Simulation summary

Task: estimate the r²SCAN result for Sc5Au4Ga (P4/mmm).
Answer: mean atoms-in-molecules (AIM) charge on Sc 1.61 e, mean atoms-in-molecules (AIM) charge on Au -1.67 e and mean atoms-in-molecules (AIM) charge on Ga -1.35 e

Q: What does r2SCAN+rVV10 give for C16H12N8PdPtS4 (C2/m)?
A: The computed electronic band gap is 1.48 eV.

Task: estimate the r2SCAN+rVV10 result for Rb2IrCl4F2 (C2/m).
Answer: hull distance 28 meV atom⁻¹, cohesive energy 3.61 eV atom⁻¹, mass density 4.15 g cm⁻³, E_form (SOC) -1.823 eV atom⁻¹ and SOC-corrected cohesive energy 3.53 eV atom⁻¹

Task: estimate the r²SCAN result for ordered Ga0.5Al0.5Se (I4/mcm).
Answer: electron effective mass for density of states calculations 0.33 m_0, CB effective density of states at 300 K 4.8e+18 per cm³, energy separation to the next conduction band 2.60 eV, effective hole mass 0.45 m_0, hole DOS effective mass 0.87 m_0 and VB effective density of states at 300 K 2e+19 per cm³

Task: estimate the r²SCAN result for ScRh2Al (Fm-3m).
Answer: CIE 1976 lightness 75, a* (CIELAB colour) 13, colour coordinate b* 11 and chroma (C*_ab) 17

Q: What does r2SCAN+rVV10 give for K2SrZrSe4 (P2/m)?
A: The electron effective mass along [010] is 0.29 m_0, the effective electron mass at 2° to the [101] direction is 1.3 m_0 and the effective electron mass at 2° to the [10−1] direction is 6.2 m_0.

Q: What does r²SCAN give for Li3Ca2NpS6 (C2/m)?
A: The mean atomic volume is 20.7 Å³/atom.

Q: What does r²SCAN give for La2Pt4InSb3 (P-4m2)?
A: The electron occupation of the 5p subshell per antimony atom is 3.4 and the occupied Sb 5p band centre relative to E_F is -4.16 eV.

Q: What does r2SCAN+rVV10 give for CrPS4 (P-1)?
A: The hull distance is 48 meV atom⁻¹, the cohesive energy is 3.84 eV atom⁻¹ and the mass density is 2.68 g cm⁻³.
Experiment gives CrPS4 (C2) a density of 2.88 g/cm³ (directly measured density).

Task: estimate the r²SCAN result for TmAsSe (Pnma).
Answer: absorptance averaged over the solar spectrum in the opaque limit 54 %, daylight transmission at 10 nm thickness 37 %, spectral width of the indefinite-permittivity range 0.00 eV and average interband ε₂ between 800 and 2500 nm 22

Q: What does r2SCAN+U+rVV10 shifted to the HSE06 gap give for ScVO2Br2 (Pmm2)?
A: The n(0) is 1.99, the ε_inf is 3.96, the refractive index at a wavelength of 589 nm is 2.04, the birefringence in the long-wavelength limit is 0.166, the birefringence Δn at 589 nm is 0.198 and the Abbe number is 19.

Task: estimate the r2SCAN+rVV10 result for Ta2IrS6 (C2/m) (remark: metallic, and in good metals electrons carry most of the heat).
Answer: ratio of bulk modulus to shear modulus 1.69, compressional wave velocity 3.44 km s⁻¹, v_t 1.98 km s⁻¹, mean sound speed 2.19 km s⁻¹, Debye temperature 242 K and κ_L,min 0.57 W/(m K)

Task: estimate the r²SCAN result for CoNiZn2 (P4/mmm).
Answer: electron occupation of the 3d subshell per cobalt atom 7.9, occupied Co 3d band centre relative to E_F -2.44 eV, electron occupation of the 3d subshell per nickel atom 9.1, occupied Ni 3d band centre relative to E_F -1.88 eV, electron occupation of the 3d subshell per zinc atom 10 and occupied Zn 3d band centre relative to E_F -7.54 eV

Q: What does r²SCAN give for Ba2ZnIn4Ga3 (P-4m2)?
A: The spectral width of the indefinite-permittivity range is 0.00 eV and the average interband ε₂ between 800 and 2500 nm is 27.

Task: estimate the r²SCAN result for PbNb2O6 (R3).
Answer: m_e* 15.00 m_0

Q: What does r²SCAN give for Ba3ZrF10 (Cmcm)?
A: The m_e* is 17.00 m_0.